GLLB-SC gives ScGeBi3Te7 [P3m1] an electron effective mass of 0.21 mₑ.
AM05 predicts that SnGe$_3$Te$_4$ [Cm] (-1.5% biaxial strain in the (001) plane) (remark: doubtful: the gap is so narrow that the bands may be inverted) has an electron effective mass of 0.36 mₑ.
rSCAN predicts that HfTiO$_4$ [Pc] (remark: doubtful) has an electron effective mass of 2.99 mₑ.
LAK gives ScGa$_2$BN$_4$ [Pm] an electron effective mass of 0.27 mₑ.
GGA-PBE gives VTaO4 [Cmc21] (remark: not the ground state) an electron effective mass of 1.54 mₑ.
WC predicts that defect chalcopyrite HgGa$_2$Se$_4$ (-2% biaxial strain in the (110) plane) has an electron effective mass of 0.11 mₑ.
GGA-PBE gives ZrSiC2 [Pm] (remark: doubtful: the gap is so narrow that the bands may be inverted) an electron effective mass of 1.08 mₑ.
SCAN predicts that MnO [R$\bar{3}$m] (+2% uniaxial strain along [11-20]) has an electron effective mass of 0.33 mₑ.
Experiment gives TiO2 (anatase, I41/amd) an electron mass of 1 m_e (single crystal). r²SCAN gives TiO$_2$ [P6$_2$22] an electron effective mass of 1.21 mₑ.
r²SCAN predicts that xanthoconite Ag$_3$AsS$_3$ (-2% uniaxial strain along [001]) has an electron effective mass of 0.96 mₑ.
LDA predicts that WTeO6 [P4/mmm] has an electron effective mass of 0.25 mₑ.
r²SCAN gives Zn4TeSSe2 [P3m1] (-1% biaxial strain in the (0001) plane) an electron effective mass of 0.15 mₑ.
GGA-PBEsol gives GaAl6N7 [R3m] (+1% biaxial strain in the (0001) plane, other dimensions held) an electron effective mass of 0.38 mₑ.
GLLB-SC gives Cs$_2$HgCl$_4$ [P2$_1$] (+1.6% biaxial strain in the (010) plane) an electron effective mass of 0.97 mₑ.
r²SCAN predicts that YNbO$_4$ [P$\bar{4}$m2] (remark: doubtful) has an electron effective mass of 0.69 mₑ.
GGA-PBEsol predicts that Ga$_2$AlAs$_3$ [Cc] has an electron effective mass of 0.05 mₑ.
PBE+D3(BJ) gives HfZrS$_3$Se [P3m1] an electron effective mass of 0.50 mₑ.
GGA-PBE predicts that Li$_4$Zr$_2$SiGeO$_{10}$ [P$\bar{4}$m2] has an electron effective mass of 1.07 mₑ.
PBE+D3 gives yavapaiite-type BaSnP$_2$O$_8$ an electron effective mass of 0.69 mₑ.
rev-vdW-DF2 gives Hf$_3$N$_2$O$_3$ [Cmcm] an electron effective mass of 0.93 mₑ.
GGA-PBE predicts that In$_5$AlP$_6$ [Cm] has an electron effective mass of 0.07 mₑ.
GGA-PBE gives NaHNb$_2$O$_6$ [R3] (remark: doubtful) an electron effective mass of 1.10 mₑ.
r²SCAN gives AlScLa2S6 [P4/mmm, #123] an electron effective mass of 0.47 mₑ.
GGA-PBEsol predicts that NaFeSn$_2$O$_6$ [C2/c] (-0.8% biaxial strain in the (001) plane) (remark: not the ground state) has an electron effective mass of 1.96 mₑ.
LDA predicts that Hf$_2$TiSiO$_8$ [I$\bar{4}$m2] (-1% biaxial strain in the (001) plane) has an electron effective mass of 1.62 mₑ.
revTPSS gives Hg2 Mg4 S1 Se1 Te4 [C2] an electron effective mass of 0.14 mₑ.
TPSS gives ScIn$_3$O$_6$ [Cm] an electron effective mass of 0.25 mₑ.
r²SCAN predicts that Sc2InGaO6 [P-6m2] has an electron effective mass of 0.43 mₑ.
PBEsol+D3(BJ) predicts that an atomically thin sheet of BiSb$_3$Te$_6$ has an electron effective mass of 0.09 mₑ.
GGA-PBE gives GeSiO$_4$ [C222$_1$] (+2% uniaxial strain along [001]) an electron effective mass of 0.53 mₑ.
r²SCAN predicts that Mg3Zn2O5 [R-3m] has an electron effective mass of 0.34 mₑ.
RPBE gives Al$_2$PAs [R3m] an electron effective mass of 0.34 mₑ.